AlH3(N(CH3)3) adsorbed on Al-terminated θ-CuAl2(001) precovered with 0.5 iPr-amd per nm², 1.83 nm² cell, iPr-amd: N,N'-diisopropylacetamidinate
functional: optB88-vdW//rev-vdW-DF2
remark: the same calculation in rev-vdW-DF2 missed its lab check on clean surfaces
surface binding energy of the adsorbate, Eb (negative if bound): -1.65 eV

bare Mo(110), band of the symmetric Mo-C stretch of CH3 bonded to three Mo (one mode per cell) at the reacting site after the step Pt(MeCp)Me3 → Pt(MeCp)Me2* + Me*, 1.1 nm² cell
functional: rev-vdW-DF2
remark: other bonds also changed, which the equation doesn't show; the product may have lower forms
average length of the stretching bonds: 2.375 Å

wurtzite AlN (P63mc), Mo on Al's site, net spin 2 μB at charge +1 and 1 μB at charge 0
functional: HISS
remark: the spin is unsure; this method missed its lab check
trap level Et − Ev (1+/0): 4.18 eV
trap depth Ec − Et (1+/0): 2.44 eV

nickel silicide (Ni2Si) (Pnma), gallium impurity atoms dissolved, chemical-potential range limited by precipitation of the pure elements or by vacancies forming spontaneously, without other compounds as competing phases
functional: PBEsol on r²SCAN geometries
remark: the same calculation in r2SCAN missed its lab check
activation energy for Ni-vacancy-mediated diffusion at equilibrium under Ni-rich conditions, referenced to the most stable site: 5.20 eV
Si-rich equilibrium activation enthalpy of diffusion via V_Ni, with its most stable site as the zero of energy: 1.45 eV